Simulation summary

Crystal  Space group  Functional  Energy relative to the Ima2 phase [meV atom⁻¹]
monoclinic zinc germanium nitride  P2_1/c  PET-OMat-S (machine-learned potential)  -353.2
beta-quartz silica  -  GGA-PBEsol  3.82